Simulation summary

formula	symmetry	case	functional	remark	isotropic component of the tin-119 hyperfine tensor [MHz]	A_dip(¹¹⁹Sn) (A∥ = A_iso + 2A_dip) [MHz]
rutile SnO2	P42/mnm	F on O's site next to Zn on Sn's site, charge 0, spin 1/2, about Cs symmetry, nucleus: Sn with 6 O at 1.99 to 2.16 Å, 2.16 Å from the atom with the most spin	PBEsol on HSE06 geometries	the isotropic part lacks core polarization	162	4.41
monoclinic HfO2	P21/c	Sn on Hf's site next to interstitial Li, charge 0, spin 1/2, about C1 symmetry, nucleus: Sn with 6 O at 2.05 to 2.45 Å and 1 Li at 2.40 Å, part of the defect and with the most spin	r²SCAN on HSE06 geometries	this charge is never the stable one; the isotropic part lacks core polarization	-25425	-106
cubic Y2O3	-	Sn substitutional on Y (Sn_Y), charge 0, spin 1/2, on the Y site with 6 O at a mean 2.28 Å, about S6 symmetry, nucleus: Sn with 6 O at 2.27 to 2.28 Å, part of the defect and with the most spin	hybrid DFT (HSE06)	this charge is never the stable one; the isotropic part lacks core polarization	-23366	-7.76
diamond (C)	-	N-Sn pair (N_C–Sn_C), charge 0, spin 1/2, about Cs symmetry, nucleus: Sn with 1 N at 1.85 Å and 3 C at 1.88 to 1.92 Å, part of the defect, 2.61 Å from the atom with the most spin	hybrid DFT (HSE06)	the isotropic part lacks core polarization	79.5	7.82